DFT results

Ru$_2$ZnGa$_2$ (#127)
functional: DFT (r2SCAN)
onset of interband transitions: 0.41 eV
solar energy absorption of an opaque layer: 47 %
visible light transmission (VLT) through a 10 nm film: 30 %
hyperbolic window width: 0.00 eV
average interband ε₂ between 800 and 2500 nm: 32

ytterbium tetraboride (YbB$_4$) (#127)
functional: DFT (r2SCAN)
total magnetic moment per atom: 0.0 μB per atom

Ba$_{16}$Re$_6$O$_{37}$ (#12)
functional: DFT (r2SCAN)
occupation n_5p per Ba atom: 5.9
Ba 5p-band center vs. VBM (occupied states): -11.14 eV
occupation n_5d per Re atom: 3.8
Re 5d-band center vs. VBM (occupied states): -5.13 eV
occupation n_2p per O atom: 5.1
O 2p-band center vs. VBM (occupied states): -2.40 eV

CsPbPSe$_4$ (#11)
functional: r2SCAN+rVV10
average volume per atom: 31 Å³ per atom

TiW$_3$(PO$_4$)$_6$ (#1)
functional: r2SCAN+U
P–O nearest-neighbor distance: 1.50 Å
W–O nearest-neighbor distance: 1.88 Å
Ti–O nearest-neighbor distance: 1.91 Å

Tl₃Cd₂UTe₆ (C2/m)
functional: r2SCAN+rVV10
occupation n_6s per Tl atom: 1.9
Tl 6s-band center vs. VBM (occupied states): -4.70 eV
occupation n_6p per Tl atom: 1.1
occupation n_4d per Cd atom: 10
Cd 4d-band center vs. VBM (occupied states): -8.52 eV
occupation n_6d per U atom: 2.6

SrAgAu10 (Pmmm)
functional: DFT (r2SCAN)
ratio of absorption cross-section to particle volume for a small sphere suspended in water at wavelengths of 400 to 700 nm: 24 μm²/μm³
ratio of absorption cross-section to particle volume for a small sphere suspended in water at wavelengths of 700 to 1350 nm: 7.4 μm²/μm³

NbV2Ir (P42/mmc)
functional: DFT (r2SCAN)
plasma frequency: 3.91 eV
rms electron group velocity at E$_F$: 4.01 ×10⁵ m/s
resistivity–mean free path product (ρλ): 13.5 ×10⁻¹⁶ Ω m²
minimum plasma energy ħω_p: 3.83 eV
largest intraband plasma frequency: 4.06 eV
product of bulk resistivity and mean free path (ρ$_{0λ}$) along the optimal axis: 13.0 ×10⁻¹⁶ Ω m²